Computed values

Q: What does DFT-PBE give for CsCr5Te8 in C2/m?
A: The magnetic moment per atom is 0.21 μB per atom.

Task: estimate the DFT-HSE06 result for AcNbO4 in I4_1/a.
Answer: magnetic moment per atom 0.00 μB per atom